Computed values

We ran r2SCAN+rVV10 on the reaction MoCl5 → MoCl4* + Cl* at a full inhibitor layer of acetylacetone (enol) (bound by Hacac → C5H7O2* + ½ H2; 3.4 per nm²), less one molecule per cell, on TiN(100) (clean surface) (1.78 nm² cell) (remark: an unconfirmed saddle) and found that its transition-state Bader charge of the reacting Ti atom is 1.90 e, its transition-state Bader charge of the reacting Mo atom is 1.65 e and its transition-state Bader charge of the reacting Cl atom is -0.64 e.